Simulation summary

We ran DFT (r2SCAN) on Ti3W intermetallic (P2_1/m) and found that its theoretical bandgap energy is 0.0 eV.